Calculated properties

wurtzite gallium(III) nitride [No. 186], Ga-site Mn (Mn_Ga), charge 0, spin 2, about C3v symmetry, nucleus: Ga with 4 N at 1.94 to 1.97 Å, 3.17 Å from the atom with the most spin, mean of 3 alike by r2SCAN on HSE06 geometries => quadrupole coupling eQVzz/h of ⁶⁹Ga 7.52 MHz, net spin on the atom (in its Voronoi cell) 0.011 electrons